Simulation summary

C1 Ge1 Si2 [No. 31], (110) face, 12.7 Å film; PBE; surface energy 1.4 J/m²
Pd1 Pt1 Si2 [No. 11], (001) face, 6.1 Å film; MACE-MPA-0 (machine-learned potential); surface energy 1.3 J/m²
anatase titanium(IV) oxide, (100) face, 5.7 Å film; SevenNet-0 (machine-learned potential); surface energy 0.6 J/m²; vs experiment: TiO2 (anatase, I41/amd): mean surface energy = 0.7 J/m²
PdCoO2 delafossite, (11-20) face, 8.4 Å film; PET-OMAD-S (machine-learned potential); surface energy 1.7 J/m²
B2 cobalt monoaluminide, (110) face, 10.0 Å film; PBEsol; surface energy 2.4 J/m²
bcc indium metal, (001) face, 9.5 Å film; PET-MAD-S 1.6 (machine-learned potential); surface energy 0.5 J/m²; vs experiment: In (I4/mmm): mean surface energy = 0.63 J/m² (generally measured just below the melting point)
PdNiGe2 [Pmn21], (100) surface, 5.3 Å film; PBEsol (remark: doubtful: it includes the strain energy of another functional's geometry); surface energy 1.3 J/m²
Mg1 S2 [No. 166], (11-20) face, 7.9 Å film; vdW-DF-cx (remark: doubtful: it includes the strain energy of another functional's geometry); surface energy 0.8 J/m²
GeSiCSn [P3m1], (11-20) surface, 3.7 Å film; RPBE (remark: doubtful: it includes the strain energy of another functional's geometry); surface energy 0.6 J/m²
rock-salt InP [Fm-3m], (001) surface, 16.4 Å film; PBE; surface energy 0.4 J/m²; vs experiment: InP (F-43m): surface energy = 0.86 J/m² (single crystal, (110) face, indentation bend fracture)
Co1 Cu1 Si2 [No. 31], (010) face, 10.4 Å film; PBE; surface energy 1.7 J/m²
As2 K4 Zn1 [No. 166], (11-20) face, 11.4 Å film; r2SCAN (remark: doubtful: it includes the strain energy of another functional's geometry); surface energy 0.3 J/m²
Al1 As3 Ga1 In1 [No. 156], (11-20) face, 8.2 Å film; PET-OMat-S (machine-learned potential); surface energy 0.5 J/m²
Ti3MoSi2C6 [C2], (100) surface, 4.8 Å film; r2SCAN; surface energy 1.6 J/m²
Li1 N3 Si2 [No. 36], (110) face, 13.8 Å film; PBE; surface energy 1.6 J/m²
Pd3 Zn1 [No. 194], (0001) face, 6.8 Å film; PBE; surface energy 1.2 J/m²